At the r²SCAN level, tetragonal cadmium zinc sulfide (Cd4ZnS5) (I-4m2, #119) (-2.4% (001) biaxial strain) shows a unit cell dimension a of 3.974 Å, a lattice parameter c of 30.12 Å, a crystal density of 4.714 g/cc, a mean nearest-neighbour (NN) spacing of 2.477 Å, a minimum first-shell coordination distance d_min of S of 2.357 Å and a longest S–neighbour distance in the first coordination sphere of 2.532 Å.